First-principles data

Compound; Case; Functional; Remark; Log10 of the net rate per site in s⁻¹, ignoring competing reactions (150 °C); Log10 of the net rate per site in s⁻¹, ignoring competing reactions (250 °C); Log10 of the net rate per site in s⁻¹, ignoring competing reactions (350 °C)
clean Mo(110); "reaction [C6H17N2Si]* + Mo(PhEt)2 → [C6H17N2Si]Mo(PhEt)* + PhEt (Mo(PhEt)2 = bis(ethylbenzene)molybdenum) at a full inhibitor layer of bis(dimethylamino)dimethylsilane (bound by SiMe2(NMe2)2 → SiC6H17N2* + ½ H2; 2.0 per nm²), A = 1.54 nm², P = 10 Pa"; transition-state theory on rev-vdW-DF2//r²SCAN+rVV10; "not checked against measurements; a structure isn't fully relaxed; an unconfirmed saddle; with estimated vibrations"; -24.5; -19.0; -15.5
clean Ir(111); "reaction [C4H9S]* + HfCl4 → Cl* + [C4H9S]HfCl3 at a full inhibitor layer of butanethiol (bound by BuSH → C4H9S* + ½ H2; 5.7 per nm²), A = 1.59 nm², P = 10 Pa"; transition-state theory on rev-vdW-DF2//r²SCAN+rVV10; "not checked against measurements; from a constrained structure, not a true saddle; the top may be a constrained point on the way into the layer; with estimated vibrations"; -34.2; -27.7; -23.2